Simulation summary

r2SCAN ΔSCF run on amorphous oxide with a metal composition of In:Ga:Zn = 3:2:1, Ga atom (with a share of the trapped electrons; neighbours O at 1.92, 1.94 and 1.96 Å; nearest metal In at 2.70 Å; 2.84 Å from the defect) at an O vacancy holding one H (charge -1; as H on metal; the missing O was bonded to 1 In and 2 Ga; nearest metals Ga at 1.8 Å, In at 2.4 Å, Ga at 2.8 Å, In at 3.4 Å and Ga at 3.5 Å) (remark: not checked against measurements; a learned potential made the glass; it may ionize in a larger cell; metals trap two of the electrons, and in HSE06 such forms are almost never as stable as charge +1; without the cell's charged background, about 0.2 eV higher per unit of positive charge) finished: core-level Ga 2p binding-energy shift (relative to its element's mean in the defect-free film) = -0.86 eV
LAK ΔSCF on r2SCAN geometries run on amorphous oxide with a metal composition of In:Ga:Zn = 1:3:6, Ga atom (with a share of the trapped electrons; neighbours O at 1.88, 1.94, 1.98 and 2.15 Å; nearest metal In at 2.59 Å; 2.0 Å from the defect) at an O vacancy holding one H (charge -1; as H on metal; the missing O was bonded to 1 In, 1 Ga and 2 Zn; nearest metals Zn at 1.9 Å, Zn at 2.0 Å, Ga at 2.0 Å, In at 2.2 Å and Zn at 2.8 Å) (remark: not checked against measurements; a learned potential made the glass; it may ionize in a larger cell; metals trap two of the electrons, and in HSE06 such forms are almost never as stable as charge +1; without the cell's charged background, about 0.2 eV higher per unit of positive charge) finished: core-level Ga 2p binding-energy shift (relative to its element's mean in the defect-free film) = -0.82 eV
HSE06 ΔSCF on r2SCAN geometries run on amorphous oxide with a metal composition of In:Ga:Zn = 1:2:1, Ga atom (with a share of the trapped electrons; neighbours O at 1.85, 1.88 and 1.89 Å; nearest metal Ga at 2.47 Å; 1.59 Å from the defect) at an O vacancy (charge 0; the missing O was bonded to 1 In and 2 Ga; nearest metals Ga at 1.6 Å, Ga at 1.6 Å, In at 2.9 Å, Ga at 3.1 Å and Zn at 3.1 Å) (remark: not checked against measurements; a learned potential made the glass) finished: core-level Ga 2p binding-energy shift (relative to its element's mean in the defect-free film) = -0.73 eV
r2SCAN ΔSCF run on amorphous oxide of Ga and Zn in the atomic ratio 5:1, Ga atom (with a share of the trapped electrons; neighbours O at 1.84, 1.94 and 2.00 Å; nearest metal Ga at 2.46 Å; 1.52 Å from the defect) at an O vacancy (charge 0; the missing O was bonded to 3 Ga; nearest metals Ga at 1.5 Å, Ga at 1.6 Å, Ga at 2.1 Å, Ga at 3.6 Å and Ga at 3.7 Å) (remark: not checked against measurements; a learned potential made the glass) finished: core-level Ga 2p binding-energy shift (relative to its element's mean in the defect-free film) = -0.15 eV
HSE06 ΔSCF on r2SCAN geometries run on amorphous InGaZnO4, Ga atom (neighbours O at 1.86, 1.87, 1.91 and 2.19 Å; H at 1.66 Å; nearest metal Zn at 3.03 Å; 1.66 Å from the defect) at an O vacancy holding one H (charge -1; as H on metal; the missing O was bonded to 2 In and 1 Zn; nearest metals In at 1.8 Å, In at 1.9 Å, Zn at 2.2 Å, Ga at 2.8 Å and Ga at 3.0 Å) (remark: not checked against measurements; a learned potential made the glass; the structure isn't a minimum in HSE06; it may ionize in a larger cell; metals trap two of the electrons, and in HSE06 such forms are almost never as stable as charge +1; without the cell's charged background, about 0.2 eV higher per unit of positive charge) finished: core-level Ga 2p binding-energy shift (relative to its element's mean in the defect-free film) = -0.10 eV
LAK ΔSCF on r2SCAN geometries run on amorphous oxide of In and Ga in the atomic ratio 2:1, Ga atom (neighbours O at 1.87, 1.88 and 1.91 Å; H at 1.55 Å; nearest metal Ga at 3.17 Å; 1.56 Å from the defect) at an O vacancy holding one H (charge +1; as H on metal; the missing O was bonded to 2 In and 2 Ga; nearest metals Ga at 1.8 Å, Ga at 2.6 Å, In at 2.7 Å, Ga at 3.5 Å and Ga at 3.5 Å) (remark: not checked against measurements; a learned potential made the glass; includes a lasting rearrangement of the glass; without the cell's charged background, about 0.2 eV higher per unit of positive charge) finished: core-level Ga 2p binding-energy shift (relative to its element's mean in the defect-free film) = 0.24 eV
HSE06 ΔSCF on r2SCAN geometries run on amorphous In-Ga-Zn oxide (In:Ga:Zn = 1:4:1), Ga atom (with a share of the trapped electrons; neighbours O at 1.85, 1.91 and 1.92 Å; nearest metal Ga at 2.37 Å; 1.66 Å from the defect) at an O vacancy holding one H (charge -1; as H on metal; the missing O was bonded to 3 Ga; nearest metals Ga at 1.7 Å, Ga at 1.7 Å, Ga at 1.7 Å, Ga at 3.5 Å and Ga at 3.7 Å) (remark: not checked against measurements; a learned potential made the glass; metals trap two of the electrons, and in HSE06 such forms are almost never as stable as charge +1; without the cell's charged background, about 0.2 eV higher per unit of positive charge) finished: core-level Ga 2p binding-energy shift (relative to its element's mean in the defect-free film) = -0.66 eV
HSE06 ΔSCF on r2SCAN geometries run on amorphous oxide of Ga and Zn in the atomic ratio 2:1, Ga atom (with a share of the trapped electrons; neighbours O at 1.88, 1.93 and 1.98 Å; H at 2.05 Å; nearest metal Ga at 2.42 Å; 1.47 Å from the defect) at an O vacancy holding one H (charge -1; as H on metal; the missing O was bonded to 3 Ga; nearest metals Ga at 1.5 Å, Ga at 1.7 Å, Ga at 2.1 Å, Zn at 3.6 Å and Ga at 3.6 Å) (remark: not checked against measurements; a learned potential made the glass; metals trap two of the electrons; without the cell's charged background, about 0.2 eV higher per unit of positive charge) finished: core-level Ga 2p binding-energy shift (relative to its element's mean in the defect-free film) = -0.45 eV
HSE06 ΔSCF run on SiO2 on GaN(1-100), Ga atom (bonded to 3 N at 1.99 to 2.02 Å; 0.0 Å from the defect's centre; 0.6 Å into the GaN from the interface) at a Ga dangling bond (backed by three N) (charge 0; spin moment 1 μB; 0.6 Å into the GaN from the interface) in a stack (remark: atoms' shifts narrowly missed their lab check; one small model of the interface; the mean of any spin-split line) finished: core-level Ga 2p binding-energy shift (relative to the same atom without the defect) = 0.18 eV
HSE06 ΔSCF on r2SCAN geometries run on amorphous In-Ga oxide (In:Ga = 1:2), Ga atom (with a share of the trapped electrons; neighbours O at 1.85, 1.90 and 1.96 Å; nearest metal In at 2.70 Å; 1.51 Å from the defect) at an O vacancy (charge 0; the missing O was bonded to 1 In and 2 Ga; nearest metals Ga at 1.5 Å, In at 1.9 Å, Ga at 2.4 Å, In at 3.2 Å and Ga at 3.6 Å) (remark: not checked against measurements; a learned potential made the glass) finished: core-level Ga 2p binding-energy shift (relative to its element's mean in the defect-free film) = -0.40 eV
r2SCAN ΔSCF run on magnesium oxide (MgO), defect pair of H at an interstitial site and a Ga-on-Mg substitution (Hᵢ–Ga(Mg)), charge 0, atom: Ga with 1 H at 1.46 Å and 3 O at 1.93 Å, part of the defect (remark: such values missed their lab check, which had only other elements) finished: core-level Ga 2p binding-energy shift (relative to Ga on Mg's site at charge +1) = -0.87 eV, initial-state part of the Ga 2p shift (relative to Ga on Mg's site at charge +1) = -0.56 eV, final-state (screening) part of the Ga 2p shift (relative to Ga on Mg's site at charge +1) = -0.31 eV
r2SCAN ΔSCF run on amorphous oxide of Ga and Zn in the atomic ratio 1:1, Ga atom (with a share of the trapped electrons; neighbours O at 1.87, 1.88 and 1.98 Å; nearest metal Ga at 2.54 Å; 2.83 Å from the defect) at interstitial H (charge -1; as a hydroxyl; nearest metals Ga at 2.4 Å, Ga at 2.6 Å, Zn at 2.7 Å, Ga at 2.8 Å and Ga at 2.8 Å) (remark: not checked against measurements; a learned potential made the glass; metals trap two of the electrons; without the cell's charged background, about 0.2 eV higher per unit of positive charge) finished: core-level Ga 2p binding-energy shift (relative to its element's mean in the defect-free film) = -0.56 eV